Crystal & Case & Functional & Remark & Length of the breaking Mo-C bond in the transition state [Å] & Length of the forming C-H bond in the transition state [Å] & Magnitude of the TS imaginary frequency with the slab atoms held fixed [cm^-1] & Q_ads^TS (Bader, net) [e] & Zero-point energy contribution to the forward activation barrier [eV] \\
\hline
reaction Mo(CH2CHCH2)Cp(CO)2* + H* → MoCp(CO)2* + CH3CHCH2* on Mo(321) precovered with 10.8 H per nm² & 1.67 nm² cell & rev-vdW-DF2 & the barrier may be too low, as DFT didn't follow the whole path & 3.42 & 1.50 & 900 & -2.14 & 0.11 \\